DFT results

## HgGeBrCl5, two-dimensional (2D) nanosheet
PBEsol results
formation energy per atom: -0.76 eV atom⁻¹

## Ge3Sn3Si2 in Cm, #8
PET-MAD-S 1.6 (machine-learned potential) results
formation energy per atom: 0.19 eV atom⁻¹